| Formula | Symmetry | Case | Theory | Remark | Density of states within about 0.4 eV of the Fermi energy [states/eV per atom] | Maximum spin magnetic moment on a single atom [Bohr magnetons] |
|---|---|---|---|---|---|---|
| corundum-type vanadium trioxide | R-3c, No. 167 | In replacing vanadium, substitution level 1/16 | GGA-PBEsol | doubtful | 0.653 | 1.203 |